DFT results

According to r²SCAN with a full core hole, an O atom (of a hydroxyl; neighbours In at 2.17 Å (which has 5 O), In at 2.34 Å (6 O), In at 2.59 Å (7 O); H at 0.980 Å; 0.98 Å from the defect) at interstitial H (charge +1; as a hydroxyl; nearest metals In at 2.7 Å, In at 2.7 Å, In at 2.9 Å, Ga at 2.9 Å and In at 3.0 Å) in indium gallium oxide (amorphous, 1 In per 1 Ga) (1 eV line broadening, absolute energy scale set by the measured peak of ZnO) (remark: not checked against measurements; a learned potential made the glass) has a σ_peak (O K-edge absorption, 1st of 3 peaks) of 0.70 Mb, an O K-edge XANES peak height (absolute cross section, 2nd of 3 peaks) of 1.35 Mb and an O K-edge absorption cross section at the 3rd of 3 peaks of 1.18 Mb.
According to LAK with a full core hole on r²SCAN geometries, an O atom (neighbours Ga at 1.88 Å (which has 5 O), In at 2.07 Å (6 O), In at 2.20 Å (6 O)) in non-crystalline In–Ga–Zn oxide with [In]:[Ga]:[Zn] = 2:1:1 (undefected host, quenched structure no. 1, broadening width 1 eV, energies corrected to reproduce the experimental peak in ZnO) (remark: not checked against measurements; a learned potential made the glass) has a σ_peak (O K-edge absorption, 1st of 4 peaks) of 1.20 Mb, an O K-edge XANES peak height (absolute cross section, 2nd of 4 peaks) of 0.59 Mb, an O K-edge absorption cross section at the 3rd of 4 peaks of 0.57 Mb and an O K-edge absorption cross section at the 4th of 4 peaks of 0.56 Mb.
According to r²SCAN with half a core hole, an O atom (of a hydroxyl; neighbours Zn at 1.91 Å (which has 4 O), Ga at 2.13 Å (5 O), In at 2.31 Å (6 O); H at 0.979 Å; 0.98 Å from the defect) at interstitial H (charge +1; as a hydroxyl; nearest metals Zn at 2.2 Å, In at 2.5 Å, In at 2.6 Å, Ga at 2.6 Å and In at 2.7 Å) in InGaZnO4 in the amorphous state (1 eV line broadening, absolute energy scale set by the measured peak of ZnO) (remark: not checked against measurements; a learned potential made the glass) has a σ_peak of the O K-edge absorption (single peak) of 1.33 Mb.
At the r²SCAN with half a core hole level, an O atom (neighbours Zn at 1.94 Å (which has 4 O), Zn at 2.02 Å (5 O), Zn at 2.03 Å (4 O), Zn at 2.07 Å (4 O)) in indium zinc oxide (amorphous, 1 In per 3 Zn) (undefected host, quenched structure no. 2, broadening width 1 eV, energies corrected to reproduce the experimental peak in ZnO) (remark: not checked against measurements; a learned potential made the glass) shows a σ_peak (O K-edge absorption, 1st of 3 peaks) of 1.45 Mb, an O K-edge XANES peak height (absolute cross section, 2nd of 3 peaks) of 0.93 Mb and an O K-edge absorption cross section at the 3rd of 3 peaks of 0.56 Mb.